crystal  system  theory  remark  result
biaxially strained (+3.0%) clean Si(001)-(2×1)  reaction PH3(g) → PH2* + H* (dissociative adsorption) at the two atoms of one dimer (bare Si and bare Si), 2.51 nm² surface cell  transition-state theory on r2SCAN+rVV10  this method missed its lab check on barriers  log10 of the rate constant in s⁻¹ from the adsorbed state at 400 °C 8.3; log10 of the rate constant in s⁻¹ from the adsorbed state at 600 °C 9.3; log10 of the rate constant in s⁻¹ from the adsorbed state at 800 °C 9.9; log10 of the rate constant in s⁻¹ from the adsorbed state at 1000 °C 10.3
OH-terminated amorphous SiO2 (4.1 OH nm⁻²)  reaction O-H* + SiH3(NiPr2) → O-SiH2(NiPr2)* + H2 (first ligand exchange), 1.45 nm² supercell  transition-state theory on HSE06-D3(BJ)//r2SCAN+rVV10 with a ωB97M-V cluster correction  r2SCAN+rVV10 missed its lab check on barriers; one patch of a glass that a learned potential made  log10 of the rate constant (s⁻¹) for reaction from the adsorbed state at 100 °C -6.7; log10 of the rate constant (s⁻¹) for reaction from the adsorbed state at 200 °C -2.6; log10 of the rate constant (s⁻¹) for reaction from the adsorbed state at 300 °C 0.2; log10 of the rate constant (s⁻¹) for reaction from the adsorbed state at 400 °C 2.1